Calculated properties

Formula	Symmetry	Functional	Remark	Relative total energy (P-6m2 phase taken as zero) [meV per atom]
MgZnO<sub>2</sub>	No. 156	PET-MAD-S 1.6 (machine-learned potential)	-	1.11
HfS	No. 109	HSE06	doubtful: it includes the strain energy of another functional's geometry	25.36
ZrTe	Fm-3m	PET-OMAD-S (machine-learned potential)	-	445.0
RuB	No. 109	HSE06	doubtful: it includes the strain energy of another functional's geometry	93.63
ZrSe	No. 194	RPA@r2SCAN	doubtful: it includes the strain energy of another functional's geometry	88.33
CaY3	P4/mmm	HSE06	doubtful: it includes the strain energy of another functional's geometry	47.59
HfTe	P63mc	HSE06	doubtful: it includes the strain energy of another functional's geometry	548.8
HfSe	No. 194	RPA@r2SCAN	-	126.6